First-principles data

Compound	Space group	Case	Functional	Remark	Result	experimental value
CaAuAs	No. 187	(11-20) surface, slab thickness = 15.2 Å	rev-vdW-DF2	-	work function φ 4.06 eV	-
Zr2VS4Te2	Cm	sheet, 2 layers	r2SCAN+D3(BJ)	-	cleavage energy Ecl 0.30 J/m2	-
YPd6Ga4	P-6m2	-	HISS	-	density of states N(E) averaged over approximately EF ± 0.4 eV 0.321 states/eV per atom	-
CaP4	No. 14	V_P^{0} (4-fold site), periodic cell with 30 atoms	hybrid DFT (HSE06)	-	average outward breathing displacement of the defect's nearest neighbours -0.122 Å; displacement d_max of the most displaced host atom 0.460 Å	-
NiAuSn4	P21/c	(001) surface, 13.2 Å film	DFT (r2SCAN)	-	E_surf 0.38 J/m2	-
Mg2HgS3	No. 43	Ga_Hg, 1/4 substitution	DFT (r2SCAN)	-	unit cell dimension a 8.062 Å; cell parameter along the b axis 24.32 Å; length of lattice vector c 11.53 Å; average distance from the impurity site to the 4 nearest atoms 2.323 Å; change in cell volume per atom -0.589 %	-
Mg5STeSe3	Cm	-	PET-MAD-S 1.6 (machine-learned potential)	-	isotropic aggregate VS 2.326 km/s; elastic Debye temperature θD 259.3 K	-
Sc5Pd4Zn	No. 123	-	DFT-PBEsol	-	volume per atom 17.5 A^3/atom	-
Hf3Nb4C2N5	No. 8	V_Hf^{0} (site 2 of 3), periodic cell with 42 atoms	rev-vdW-DF2	-	density of states N(E) averaged over approximately EF ± 0.4 eV 0.311 states/eV per atom	-
IrAsTe	No. 198	(001) surface, slab thickness = 12.3 Å	DFT-PBEsol	-	ionization energy 4.91 eV	-
ordered BaSe0.5Te0.5	No. 166	(11-20) surface, slab thickness = 19.0 Å	hybrid DFT (HSE06)	-	EA 2.19 eV	-
CoPdNi2	No. 156	(11-20) surface, slab thickness = 7.7 Å	DFT (r2SCAN)	-	density of states N(E) averaged over approximately EF ± 0.2 eV 0.854 states/eV per atom; spin polarisation of the electronic states near the Fermi level -66.82 %; highest spin magnetic moment among all atomic sites 2.218 Bohr magnetons	-
Zr3O	No. 182	(11-20) surface, slab thickness = 14.0 Å	hybrid DFT (HSE06)	doubtful: it includes the strain energy of another functional's geometry	E_surf 2.39 J/m2	-
Ba2PN3	No. 2	(001) surface, slab thickness = 12.5 Å	HISS+SOC	doubtful: it includes the strain energy of another functional's geometry	E_surf 0.88 J/m2	-
Ca2LaRh	No. 63	(110) surface, slab thickness = 11.2 Å	hybrid DFT (HSE06)	-	work function φ 2.82 eV	-
Nb3Pd	-	slab cut parallel to the (010) plane, slab thickness ca. 9 Å, Miller indices {110} in the underlying cubic lattice, V substitution at the outermost Nb positions	DFT-PBEsol	doubtful	magnetic moment per atom 0.16 Bohr magnetons per atom	-
Cs2TlVF6	-	slab cut parallel to the (110) plane, ~13 Å thick, outermost F replaced by H	DFT (r2SCAN)	doubtful: the cell isn't fully relaxed	ionization energy 3.53 eV	-
InBiTe2	No. 166	(11-20) surface, slab thickness = 4.5 Å	DFT (LDA)	doubtful: it includes the strain energy of another functional's geometry	E_surf 0.37 J/m2	-
Al2O3	C2/c	(010) surface, 5.7 Å film	HSEsol	-	EA 3.16 eV	Al2O3 (amorphous): electron affinity 3 eV
HfTa2Mn3	No. 123	(110) surface, slab thickness = 8.6 Å	DFT-PBEsol	-	work function φ 4.66 eV	-
Mg9Si5	No. 176	Ir_Si (site 1 of 3), 1/10 substitution	DFT (r2SCAN)	-	substitution energy 0.21 eV	-
Te2SeO7	-	sheet	HISS	-	ionization energy 9.56 eV	-
Ni2Co5CuAl8	No. 38	-	DFT (r2SCAN)	-	mean nearest-neighbour (NN) distance of cobalt for a coordination number of 8 2.467 Å	-
ordered Cd0.5Hg0.5S	No. 122	(110) surface, slab thickness = 4.1 Å	HISS	-	calculated Eg^dir 2.882 eV	-
BaSr2RhO5	Immm	-	HSEsol	-	calculated energy band gap 0.00 eV	-
HfSn3S4Se4	P3m1	neutral Sn vacancy (site 1 of 3), 36-atom cell, from the pure elements	HSE06+D3(BJ)	doubtful: it includes the strain energy of another functional's geometry	formation energy 2.20 eV	-
Sr4Zn4Bi3AsF4	I4mm	-	hybrid DFT (HSE06)	-	volume per atom 22.2 A^3/atom	-
Ni3In4	No. 12	(001) surface, slab thickness = 4.9 Å	BLYP	doubtful: it includes the strain energy of another functional's geometry	E_surf 0.57 J/m2	-
La2W3O12	C2/c	Ru substituting for W (4-fold site), 1 in 6	TM	doubtful	calculated largest energy gap near the Fermi level 1.545 eV	-
Mg3Cd3S2Te4	No. 1	V_Mg^{0} (site 3 of 3), 36-atom supercell, elemental reference states	PET-OMAD-S (machine-learned potential)	-	formation energy 3.52 eV	-
LiNbO3-type ZnTiO3	R3c	Re substituting for Ti, 1 in 8	vdW-DF2	doubtful: it includes the strain energy of another functional's geometry	substitution energy 5.95 eV	-
Ta11W	No. 65	-	hybrid DFT (HSE06)	-	calculated energy band gap 0.00 eV	-